the N_O defect in a-In-Ga-Zn-O with a cation ratio of In:Ga:Zn = 2:1:3 (Fermi level at the CB minimum, reservoirs ½N₂ and ½O₂) was studied in DFT-r2SCAN (remark: a learned potential made the glass; not checked against measurements, and a related check on crystals missed), where its standard deviation of the defect formation energy across sites (q = +1) equals 0.47 eV and its standard deviation of the defect formation energy across sites (q = -1) equals 0.32 eV.